LiMoN2 in R3m by r2SCAN meta-GGA (remark: the magnetic order is undecided) → net magnetic moment μ 0.08 μ_B/atom
BaNiS2 in P4/nmm by DFT (PBEsol) → net magnetic moment μ 0.00 μ_B/atom